First-principles data

r2SCAN+rVV10 run on Fm-3m PrH2(111) on P21/m Ta2Se3(10-1) finished: work per unit area to separate the interface into two free surfaces = 1.23 J/m², minimum distance across the interface d_min = 2.09 angstrom, Φ(PrH2) − Φ(Ta2Se3) = -1.76 eV
PBE0 run on orthorhombic perovskite GdGaO3 finished: site magnetic moment (max.) = 6.87 Bohr magnetons, saturation magnetisation μ_0M_s = 0.00 T, lowest energy among non-FM spin configurations, referenced to FM = -1 meV per magnetic atom
r2SCAN+rVV10 run on Li (110)/Nb3S4 (10-10) stack, coincidence cell 2 finished: work per unit area to separate the interface into two free surfaces = 1.97 J/m², minimum distance across the interface d_min = 2.38 angstrom, Φ(Li) − Φ(Nb3S4) = -1.71 eV
r2SCAN+rVV10 run on R-3 CaPdF6(01-12) on I41/amd TiO2(101) finished: work per unit area to separate the interface into two free surfaces = 0.650 J/m², minimum distance across the interface d_min = 2.19 angstrom, interface dipole = 0.668 eV